Task: estimate the TASK result for an O vacancy next to 2 substitutional N on 2 neighboring O sites, near the interface of amorphous HfO2 on amorphous InGa3Zn2O8 (d_int = 0.2 Å (in a-HfO2, from interface #1)) (remark: one site in one model; shallow levels aren't counted; includes a wider rearrangement of the stack; the defect moves or rebonds away from this site; a nearby site is lower; a lower state of another sort isn't counted).
Answer: equilibrium trap charge state with EF at Ev of a-InGa3Zn2O8 5 e